Crystal  Space group  Case  Theory  Result
Ga2Y4BaTe4  P63/mmc, #194  -  r²SCAN  volume 29 Å³/atom
NiMg4O5  R-3m, #166  temperature: 300  r2SCAN+U  share of the heat-carrying phonons' scattering that is by four-phonon collisions at 300 K by the Boltzmann equation in r2SCAN+U 8.4 %; free path beyond which half of the heat is carried at 300 K by the Boltzmann equation in r2SCAN+U 17.7 nm; rise in the lattice thermal conductivity in r2SCAN+U at 300 K with one isotope of each element 9.0 %
Cu2Ti3O8  C2/m  -  r2SCAN+U  formation energy -2.5 eV/atom
Cu3Sn2Si3P6  I-43m  -  r2SCAN+rVV10  calculated band gap 0.3 eV